Simulation summary

At the r²SCAN level, a (001)-oriented surface of CaWO4 [No. 13] (outermost layer O, subsurface O) shows an energy of occupied surface states above the valence band maximum of 0.14 eV and a mean in-plane tensile surface stress of 2.6 N/m. At the r2SCAN+rVV10 level, ZrNiBi [No. 63] shows an average volume per atom of 21.9 Å³ per atom.